{"formula": "nickel(II) orthosilicate (Ni2SiO4)", "sg": "Fd-3m, cubic", "xc": "r²SCAN", "computed band gap [eV]": 2.40}
{"formula": "IGZO (InGaZnO4)", "sg": "R3m, rhombohedral", "case": "uniaxial strain ∥ [11-20]: -3%", "xc": "LC-ωPBE", "computed band gap [eV]": 8.42, "observed": "unstrained InGaZnO4 (R-3m): band gap = 3.5 eV (single crystal)"}